DFT results

With DFT-r2SCAN, we obtain for C4CsKNa2 in Pmm2 a mean Cs–neighbor distance (10 nearest neighbors) of 3.404 Å.